Within HSE06 ΔSCF on r2SCAN+rVV10 geometries, a surface Hf atom (bonded to 6 O, and to N of the adsorbate; 0.9 Å below the adsorbate-free surface's top heavy atom) beside the adsorbed product of the step O-H* + O-Hf(NMe2)3* → (O)2Hf(NMe2)2* + HNMe2 (earlier: Hf(NMe2)4 binds at O-H and loses NMe2 as HNMe2) on hydroxylated (001) surface of monoclinic HfO2 with 7.6 bridging OH groups per nm² (at a coverage of 0.95/nm²) (remark: its lab check passed, but had no case like this; the product may have lower forms; less sure for a transition metal in a compound) is found to have a core-level Hf 4f7/2 binding-energy shift (relative to the substrate's own line) of -0.04 eV.